Computed values

Within TASK, interstitial O near the interface of amorphous HfO2 on amorphous InGaZn4O7 (0.3 Å into the amorphous HfO2 from interface 2, bonded to 1 O at charge +2, bonded to 1 Hf + 1 In + 1 Zn at charge -2) (remark: one site in one model; includes a wider rearrangement of the stack; the defect moves or rebonds away from this site; not converged with the cell's size; its depth differs with its charge; the same calculation in HSE06 missed its lab check) is found to have a transition level above valence band of amorphous InGaZn4O7 (+1/0) of 1.21 eV.